| crystal | symmetry | theory | computed VBM–CBM gap [eV] |
|---|---|---|---|
| Ba2MgF6 | I4/mmm | DD-r2SCANH with spin-orbit coupling | 11.88 |
| GdFe4P12 | Im-3 | r²SCAN | 0.00 |